Simulation summary

* NbMoAs2 [P3m1]: PET-OMat-S (machine-learned potential) VRH shear modulus G 100.5 GPa, Young's modulus (Voigt–Reuss–Hill average) 250.3 GPa, C11 232.2 GPa, C12 93.62 GPa, C13 129.4 GPa, C33 346.1 GPa
* Ca4Po3S [Pm-3m]: r2SCAN meta-GGA mean atomic volume 32 Å3/atom
* Cu3S2 [R32], on the lattice of Pd3S2: HSE06 hybrid DFT electronic density of states near the Fermi level (within about 0.2 eV) 0.813 states/eV per atom
* Nb6C3N2 [C2/m]: PET-OMAD-S (machine-learned potential) min. optical phonon freq. at Γ (imag. as negative) 166.7 cm-1
* monoclinic CaGe2O5, -2% biaxial strain in the (001) plane: HSE06 hybrid DFT calculated direct band gap 4.880 eV
* Hg4SSe2Te [I-42m]: r2SCAN meta-GGA (remark: without LO-TO splitting) highest optical phonon frequency at Γ 235 cm-1
* Ta4CuNiAl4 [Amm2]: PET-OMat-S (machine-learned potential) (remark: without LO-TO splitting) highest optical phonon frequency at Γ 341 cm-1
* Zr3Ir6Fe2Co [C2/m]: r2SCAN meta-GGA (remark: doubtful: the cell isn't fully relaxed) electronic density of states near the Fermi level (within about 0.4 eV) 0.633 states/eV per atom, spin polarisation in the vicinity of the Fermi level -46.52 %, largest atomic spin magnetic moment 3.322 Bohr magnetons
* La2HfN [Immm]: PET-OMat-S (machine-learned potential) VRH shear modulus G 25.98 GPa, Young's modulus (Voigt–Reuss–Hill average) 65.56 GPa, Hill-averaged Poisson ratio 0.262, speed of sound (longitudinal, polycrystalline) 3.263 km/s, S-wave velocity of the polycrystalline material 1.853 km/s, elastic Debye temperature θD 207.5 K
* AlB2N3 [P-4m2], +1% biaxial strain in the (001) plane: HSE06+BSE n(589 nm) with excitonic effects 2.194
* Ba2AlNbO6 [Fm-3m]: vdW-DF3-opt1 VRH shear modulus G 105.7 GPa, Young's modulus (Voigt–Reuss–Hill average) 263.3 GPa, C11 273.9 GPa, C12 121.6 GPa, C44 131.7 GPa, ω_max(Γ) of the simulation cell 754.6 cm-1
* Hg5S2Se2Te [I-4m2]: PET-OMat-S (machine-learned potential) C44 21.04 GPa, Hill-averaged Poisson ratio 0.350, speed of sound (longitudinal, polycrystalline) 2.864 km/s, S-wave velocity of the polycrystalline material 1.377 km/s, elastic Debye temperature θD 147.8 K
* Zr2Fe2Al [Immm], +3% uniaxial strain along [100], other dimensions held: r2SCAN meta-GGA electronic density of states near the Fermi level (within about 0.2 eV) 0.643 states/eV per atom, strain energy per atom 9.505 meV atom⁻¹, uniaxial stress (+ tensile, − compressive) 6.226 GPa
* Hf3MoZr2C2N4 [Amm2]: DFT (PBEsol) (remark: doubtful: the cell and its end members may not have kept one structure) energy of mixing ΔE_mix (reference states: Hf2ZrCN2 and Mo2ZrCN2, both in space group I4/mmm) -2.400 meV atom⁻¹
* Al2Cu3Ge [R-3m]: PET-OMat-S (machine-learned potential) B0 98 GPa
* CaCoMnGe2 [I-4m2]: PET-OMat-S (machine-learned potential) C44 49.59 GPa, Hill-averaged Poisson ratio 0.278, speed of sound (longitudinal, polycrystalline) 5.006 km/s, S-wave velocity of the polycrystalline material 2.774 km/s, elastic Debye temperature θD 357.3 K
* YCu4Zn2 [I4/mmm], +2.25% biaxial strain in the (001) plane: r2SCAN meta-GGA lattice strain Δd/d0 of the (001) planes -1.256 %
* CuAlGaS3Br [Cm]: AM05 calculated direct band gap 1.203 eV
* K5AuO2Te [P4/mmm]: PET-OMAD-S (machine-learned potential) B0 23 GPa
* SrAg2P [I-4m2]: DFT (PBEsol) electronic density of states near the Fermi level (within about 0.2 eV) 0.542 states/eV per atom, mean carrier speed at the Fermi energy 3.784 10⁵ m/s, C11 123.6 GPa, C12 34.66 GPa, C13 35.29 GPa, C33 115.5 GPa
* stannite Ag2CoSnS4, -0.8% biaxial strain in the (100) plane: r2SCAN+rVV10 largest atomic spin magnetic moment 2.429 Bohr magnetons
* ordered Ta1.5Nb0.5Ni [Fmm2]: HSE06 hybrid DFT min. optical phonon freq. at Γ (imag. as negative) 55.40 cm-1
* Th4SiGe3Se4 [C2/m]: MACE-MPA-0 (machine-learned potential) (remark: doubtful: the cell and its end members may not have kept one structure) energy of mixing ΔE_mix (reference states: ThSiSe and ThGeSe, both in space group I4/mmm) -1.594 meV atom⁻¹
* Zr2ZnIn [Cmmm]: DFT (PBEsol) electron-phonon resistivity at 300 K 24 micro-ohm cm
* FeCoB2 [Imm2]: HSE06 hybrid DFT (remark: doubtful: a missing or small moment may come from starting with too little spin, or none) min. optical phonon freq. at Γ (imag. as negative) 260.5 cm-1
* Al2GeSe [I-42d], +3% biaxial strain in the (001) plane: r2SCAN meta-GGA lattice parameter a 5.895 Å, c 11.25 Å, volumetric mass density 3.493 g cm⁻³, average nearest-neighbor distance 2.483 Å, minimum first-shell distance around Se 2.581 Å, d_max from Se to its first coordination shell 2.581 Å
* Cs2PbBr2At2 [I4/mmm], at 1.5 GPa: HISS calculated bandgap energy 2.6 eV
* DyVO4 [I41/amd]: HSE06 hybrid DFT largest atomic spin magnetic moment 4.918 Bohr magnetons; vs expt.: ordered moment 9 μB (for Dy, 1.85 K)
* Sn3Si6C [Imm2]: rev-vdW-DF2 mean atomic volume 22 Å3/atom
* NbTaAl6 [C2/m]: r2SCAN meta-GGA electronic density of states near the Fermi level (within about 0.2 eV) 0.145 states/eV per atom
* LiFeF4 [Cmmm], -0.8% uniaxial strain along [100]: PBEsol+DMFT largest local d moment surviving at long times in the paramagnet 4.807 Bohr magnetons, largest instantaneous d-shell magnetic moment 4.825 Bohr magnetons
* Ca2SeH2 [P-3m1]: BEEF-vdW (remark: without LO-TO splitting) highest optical phonon frequency at Γ 944 cm-1